DFT results

Within r2SCAN+rVV10, MgCl2·H2O [Pnma, orthorhombic] is found to have a constant-volume specific heat capacity at 298 K of 0.948 J/(g K).

Within PBEsol + SOC, Rh2Sb [Pnma, orthorhombic] is found to have a relative increase in electrical resistivity with temperature at room temperature of 0.35 % per K, a resistivity ρ at T = 77 K of 12 micro-ohm cm, a 8 nm wire resistivity at room temperature along the best of three axes of 60 micro-ohm cm, an electronic mean free path λ at room temperature weighted by contribution to the current of 3.4 nm, a Drude momentum relaxation time at room temperature of 12 fs and an electronic thermal conductivity from the Wiedemann–Franz law at room temperature of 11 W m-1 K-1.

zinc orthotitanate (Zn2TiO4) [Imma, orthorhombic] was studied in r2SCAN + SOC, where its intrinsic thermopower at 900 K with a scattering rate proportional to the density of states equals -499 μV/K.

Electrons in BaCaMgTe3 [Cmcm] was studied in r2SCAN + SOC, where its thermoelectric power at 600 K and a carrier density of 1e+18 cm⁻³ equals -486 μV/K, its thermoelectric power at 600 K and a carrier density of 1e+19 cm⁻³ equals -291 μV/K and its thermoelectric power at 600 K and a carrier density of 1e+20 cm⁻³ equals -120 μV/K.